DFT results

## SrCaGeO4 (No. 63)
PBEsol0 results
remark: doubtful: it includes the strain energy of another functional's geometry
formation energy referenced to the I4/mmm phases of Ca2GeO4 and Sr2GeO4: 14.05 meV atom⁻¹

## SrCa3Ge2O8 (No. 38)
WC results
remark: doubtful: it includes the strain energy of another functional's geometry
formation energy referenced to the I4/mmm phases of Ca2GeO4 and Sr2GeO4: 8.925 meV atom⁻¹